CuAl2-type CrSb2 [I4/mcm], (101) surface, 10.8 Å film; r2SCAN (remark: doubtful: it includes the strain energy of another functional's geometry); surface energy 0.5 J/m²